DFT results

uncovered (111) face of In₂O₃ in its bixbyite form, C atom (bonded to 3 H and Si; C-Si 1.85 Å) of intact adsorbed SiMe2(NMe2)2, θ = 0.56 nm⁻² by PBEsol ΔSCF on r2SCAN+rVV10 geometries (remark: not checked against measurements) => change in C 1s binding energy from that of C bonded to one Si and 3 H in bis(dimethylamino)dimethylsilane vapour 0.02 eV
bare β-Si₃N₄ (0001) surface, C atom (bonded to 3 H and N; C-N 1.49 Å; one of 2 alike) of intact adsorbed ZrCp(NMe2)3, θ = 0.67 nm⁻² by PBEsol ΔSCF on r2SCAN+rVV10 geometries (remark: not checked against measurements; the surface is metastable, as it has a lower form; partly dissociated, with a bond stretched by over 18%) => C 1s core-level shift (CLS) referenced to C with 3 H and one N as bonded neighbors in an isolated ZrCp(NMe2)3 molecule 0.33 eV
bare Cu(111) slab, C atom (bonded to 2 H and 2 C; one of 2 alike) of intact adsorbed (1,3-cyclohexadiene)(methylcyclopentadienyl)iridium, θ = 0.67 nm⁻² by RPBE ΔSCF on r2SCAN+rVV10 geometries (remark: not checked against measurements; partly dissociated, with a bond stretched by over 18%; a charge-transfer final state, so the main line may lie higher) => core-level C 1s binding-energy shift (relative to C bonded to 2 H and 2 C in gaseous Ir(MeCp)(chd), after adding the adsorbate-free surface's work function) -0.07 eV
Si(100)-2×1 surface saturated with H–Si–Si–NH₂ dimers, all oriented the same way within a row, C atom (bonded to 2 H, C and Al; one of 3 alike) of intact adsorbed AlEt3, θ = 0.85 nm⁻² by PBEsol ΔSCF on r2SCAN+rVV10 geometries (remark: not checked against measurements) => XPS chemical shift of C 1s with respect to C bound to 2 H, C and Al in gaseous triethylaluminium -2.12 eV